First-principles data

r2SCAN gives In on Hf's site near the interface of amorphous HfO2 on amorphous InGa3Zn2O8 (0.4 Å into the amorphous HfO2 from interface 1, at a site bonded to 6 O, Fermi level at the VBM of amorphous InGa3Zn2O8, against tetragonal In and hcp Hf) (remark: one site in one model; not converged with the cell's size; not checked against measurements) a formation energy for a defect charge of +1 of 6.30 eV.

RPBE//rev-vdW-DF2 predicts that Al(acac) adsorbed on Al-terminated NiAl(100) (acac: acetylacetonate) (remark: the same calculation in rev-vdW-DF2 missed its lab check) has a formation energy relative to Al(s), CH<sub>4</sub>(g), H<sub>2</sub>O(g) and H<sub>2</sub>(g) of 4.33 eV.

rev-vdW-DF2 gives the CF<sub>2</sub>C(O)CC(CF<sub>3</sub>)O/Rh(100) adsorption system (remark: this method missed its lab check) an energy of formation from H<sub>2</sub>O(g), CH<sub>4</sub>(g), HF(g) and H<sub>2</sub>(g) of 8.28 eV.

RPBE//rev-vdW-DF2 predicts that atomic Al adsorbed on Al/Co-terminated CoAl(110) precovered with 14.3 Al per nm² (0.91 nm² cell) (remark: the same calculation in rev-vdW-DF2 missed its lab check on clean surfaces) has a formation energy with solid elemental Al as reference of -0.01 eV and a weakening of adsorption relative to the clean surface (positive if weaker) of 0.33 eV.